DFT results

* MgSiO3 (Ibam): PBEsol transverse acoustic velocity vT in polycrystalline form 3.699 km/s, Debye temperature from elastic constants 514.7 K [lab value: MgSiO3 (enstatite, Pbca): Debye temperature 719 K; MgSiO3 (perovskite, Pnma): transverse speed of sound 6.69 km/s (298 K, isotropic average)]
* Sc3Tl2InTe6 (C2/m): PET-OMat-S (machine-learned potential) transverse acoustic velocity vT in polycrystalline form 1.853 km/s, Debye temperature from elastic constants 192.7 K
* TaSn₂ScO₆ (#38): PBEsol transverse acoustic velocity vT in polycrystalline form 2.512 km/s, Debye temperature from elastic constants 351.3 K
* Mg2Cd2Zn2TeSe5 (Pm): PET-OMat-S (machine-learned potential) transverse acoustic velocity vT in polycrystalline form 1.919 km/s, Debye temperature from elastic constants 211.1 K
* ordered Cs₀.₅Rb₀.₅Br₀.₇₅I₀.₂₅ (#65): PBEsol transverse acoustic velocity vT in polycrystalline form 1.257 km/s, Debye temperature from elastic constants 116.9 K
* Al2Co (P4/mmm): HSE06 transverse acoustic velocity vT in polycrystalline form 4.160 km/s, Debye temperature from elastic constants 566.1 K
* Cd3InGa2Sb3S3 (Cm): MACE-MPA-0 (machine-learned potential) transverse acoustic velocity vT in polycrystalline form 1.897 km/s, Debye temperature from elastic constants 205.8 K
* RaBaTe₆ (#81): r2SCAN transverse acoustic velocity vT in polycrystalline form 1.628 km/s, Debye temperature from elastic constants 160.8 K
* AlInBAs₃ (#31): PBEsol transverse acoustic velocity vT in polycrystalline form 2.968 km/s, Debye temperature from elastic constants 356.5 K
* Al₆AsN₅ (#157): PET-OMat-S+D3(BJ) (machine-learned potential) transverse acoustic velocity vT in polycrystalline form 5.097 km/s, Debye temperature from elastic constants 739.3 K
* Pb3STeSe (C2/m): PBEsol transverse acoustic velocity vT in polycrystalline form 1.856 km/s, Debye temperature from elastic constants 200.0 K
* ordered Cd₀.₅Hg₀.₂₅Zn₀.₂₅Se (#82): PBEsol transverse acoustic velocity vT in polycrystalline form 1.681 km/s, Debye temperature from elastic constants 188.4 K